Simulation summary

1. parallel InSe bilayer at 50% of the interlayer displacement from AbbA BccB to AbbA CaaC stacking, sites lettered from the bottom, anions in capitals, doped by two symmetric gates, carriers at 300 K, atoms held fixed: rev-vdW-DF2 (remark: not checked against measurements) electronic free energy relative to AbbA BccB stacking with 3×10¹³ electrons per cm² 19.53 meV per unit cell